Computed values

crystal, space group, system, functional, remark, "lowest phonon frequency (over a small supercell's wavevectors without the translations, negative if imaginary, at 6% biaxial strain) [THz]"
RuAl, Pm-3m, "in biaxial tension in (110), equal strains in the plane, free along its normal", r2SCAN meta-GGA, "run without spin, though a magnetic state lies lower at the highest stress", 1.71